Computed values

[r2SCAN with HSE06's shift] amorphous Sb57Se43 (at.%) (remark: a learned potential made the glass; this method failed a lab check: Tauc gap, between like materials): calculated Tauc gap = 0.718 eV
[r2SCAN with HSE06's shift] amorphous As37Ge28Se35 (remark: a learned potential made the glass; this method failed a lab check: Tauc gap, between like materials): calculated Tauc gap = 1.009 eV
[r2SCAN with HSE06's shift] amorphous Ge23Se39Te38 (remark: a learned potential made the glass; this method failed a lab check: Tauc gap, between like materials): calculated Tauc gap = 1.024 eV
[r2SCAN with HSE06's shift] amorphous TiO₂-SiO₂-Y₂O₃-Ta₂O₅ (14.4 mol% SiO₂, 7.2 mol% Y₂O₃ and 3.9 mol% Ta₂O₅, balance TiO₂) (remark: a learned potential made the glass): calculated Tauc gap = 4.144 eV, refractive index at 633 nm = 2.185
[r2SCAN with HSE06's shift] amorphous (Ta2O5)0.323(ZrO2)0.421(Y2O3)0.18(HfO2)0.075 (remark: a learned potential made the glass): calculated Tauc gap = 4.968 eV, refractive index at 633 nm = 2.091
[r2SCAN with HSE06's shift] amorphous (TiO2)0.701(Nb2O5)0.182(Ta2O5)0.117 (remark: a learned potential made the glass): calculated Tauc gap = 4.131 eV, refractive index at 633 nm = 2.302
[r2SCAN with HSE06's shift] amorphous As13Sb28Te59 (at.%) (remark: a learned potential made the glass; this method failed a lab check: Tauc gap, between like materials): calculated Tauc gap = 0.732 eV
[r2SCAN with HSE06's shift] amorphous As32Se5S63 (at.%) (remark: a learned potential made the glass; this method failed a lab check: Tauc gap, between like materials): calculated Tauc gap = 1.998 eV
[r2SCAN with HSE06's shift] amorphous (SnO2)0.598(MgO)0.315(In2O3)0.087 (remark: a learned potential made the glass): calculated Tauc gap = 2.625 eV, refractive index at 633 nm = 1.988
[r2SCAN with HSE06's shift] amorphous Si0.89Ca0.11O1.216N0.45 (remark: a learned potential made the glass): calculated Tauc gap = 5.623 eV, refractive index at 633 nm = 1.644
[r2SCAN with HSE06's shift] amorphous Ge18Sb17Se65 (remark: a learned potential made the glass; this method failed a lab check: Tauc gap, between like materials): calculated Tauc gap = 1.629 eV
[r2SCAN with HSE06's shift] amorphous Si0.7Al0.3O1.345N0.336 (remark: a learned potential made the glass): calculated Tauc gap = 5.688 eV, refractive index at 633 nm = 1.596
[r2SCAN with HSE06's shift] amorphous Ge22Sb22Te56 (remark: a learned potential made the glass; this method failed a lab check: Tauc gap, between like materials): calculated Tauc gap = 0.618 eV
[r2SCAN with HSE06's shift] amorphous (Y2O3)0.64(Lu2O3)0.36 (remark: a learned potential made the glass): calculated Tauc gap = 5.180 eV, refractive index at 633 nm = 1.991
[r2SCAN with HSE06's shift] amorphous (Ta2O5)0.265(TiO2)0.426(Nb2O5)0.206(TeO2)0.103 (remark: a learned potential made the glass): calculated Tauc gap = 4.168 eV, refractive index at 633 nm = 2.155
[r2SCAN with HSE06's shift] amorphous (SiO2)0.639(TiO2)0.314(Nb2O5)0.047 (remark: a learned potential made the glass): calculated Tauc gap = 4.708 eV, refractive index at 633 nm = 1.715
[r2SCAN with HSE06's shift] amorphous Si36Se33Te31 (remark: a learned potential made the glass; this method failed a lab check: Tauc gap, between like materials): calculated Tauc gap = 1.678 eV
[r2SCAN with HSE06's shift] amorphous (HfO2)0.77(BaO)0.23 (remark: a learned potential made the glass): calculated Tauc gap = 5.521 eV, refractive index at 633 nm = 1.994
[r2SCAN with HSE06's shift] amorphous Ge6Sb37Te57 (at.%) (remark: a learned potential made the glass; this method failed a lab check: Tauc gap, between like materials): calculated Tauc gap = 0.638 eV
[r2SCAN with HSE06's shift] amorphous (SiO2)0.71(B2O3)0.239(Al2O3)0.052 (remark: a learned potential made the glass): calculated Tauc gap = 7.816 eV, refractive index at 633 nm = 1.490
[r2SCAN with HSE06's shift] amorphous (Al2O3)0.389(CaO)0.347(GeO2)0.264 (remark: a learned potential made the glass): calculated Tauc gap = 5.177 eV, refractive index at 633 nm = 1.693
[r2SCAN with HSE06's shift] amorphous Ge32Sb30Te19Se19 (at.%) (remark: a learned potential made the glass; this method failed a lab check: Tauc gap, between like materials): calculated Tauc gap = 0.379 eV
[r2SCAN with HSE06's shift] amorphous (Y2O3)0.361(HfO2)0.639 (remark: a learned potential made the glass): calculated Tauc gap = 5.506 eV, refractive index at 633 nm = 2.017
[r2SCAN with HSE06's shift] amorphous Ge16Te20Se64 (at.%) (remark: a learned potential made the glass; this method failed a lab check: Tauc gap, between like materials): calculated Tauc gap = 1.230 eV